According to HSEsol, Al$_7$BSb$_8$ [Imm2] has a calculated band-gap energy of 0.74 eV.

According to HSE06, the (010) surface of Ta2W4Mo [Cm] (9.0 Å film) (remark: doubtful: it includes the strain energy of another functional's geometry) has a surface energy γ of 3.43 J/m2.

According to r2SCAN, TiNiGeSi [Pmn21] has an electronic density of states near the Fermi level (within about 0.2 eV) of 0.280 states/eV per atom.

At the r²SCAN+rVV10 level, Y$_5$S$_7$ [C2/m] shows an electronic density of states near the Fermi level (within about 0.4 eV) of 0.159 states/eV per atom.

At the SevenNet-0 (machine-learned potential) level, a zirconium-for-titanium substitution in TiV$_2$N [P4/nmm] (1/8 substitution) shows an energy of substitution of 0.51 eV.

At the PBEsol+DMFT level, Ni$_4$Te$_3$SO$_4$ [I4mm] shows a largest persistent d-electron local moment in the paramagnet of 1.858 μ_B and a max. d-shell μ$_{inst}$ of 1.923 μ_B.

At the r2SCAN level, a carbon-for-selenium substitution in stannite-type Cu$_2$CdSnSe$_4$ (1/16 substitution) shows a unit-cell parameter a of 5.775 Å, a lattice parameter c of 11.39 Å, an average distance from the dopant site to its 4 nearest neighbors of 2.041 Å and a lattice volume change on a per-atom basis of -3.348 %.

At the HSE06 level, the (11-20) surface of MgCd2Sn2Se5 [R3m] (6.1 Å film) (remark: doubtful) shows an EA of 4.38 eV.

According to HSEsol, a Zr$_5$Cu$_2$Al(100) slab [I4/mmm] (10.7 Å thick film) (remark: doubtful: it includes the strain energy of another functional's geometry) has a surface energy γ of 1.83 J/m2.

According to r²SCAN+SOC, an arsenic-for-nitrogen substitution (site 1 of 2) in Ti$_2$NbMo$_3$N$_6$ [R3] (1/24 substitution) (remark: doubtful: it includes the strain energy of another functional's geometry) has an energy of substitution of 4.55 eV.

At the PBEsol level, a monoclinic GeO$_2$(001) slab (7.0 Å thick film) shows a surface energy γ of 1.26 J/m2.

According to PBEsol, a BaRh$_2$Si$_2$(010) slab [P2$_1$/c] (6.6 Å thick film) has an E$_{vac}$ − E$_F$ of 3.59 eV.

According to HSE12, a Nb$_2$Ru$_6$B(111) slab [Fm$\bar{3}$m] (13.6 Å thick film) has a calculated band-gap energy of 0.00 eV.

According to vdW-DF3-opt1, a BaCaCu$_2$Si$_2$(11$\bar{2}$0) slab [P$\bar{3}$m1] (4.1 Å thick film) (remark: doubtful: it includes the strain energy of another functional's geometry) has a surface energy γ of 1.07 J/m2.

At the r2SCAN level, TiW2MoAl12 [Pmm2] shows an electronic density of states near the Fermi level (within about 0.4 eV) of 0.367 states/eV per atom.

According to r2SCAN, MnTiF6 [Fm-3m] has a magnetic moment of 0.62 μB per atom.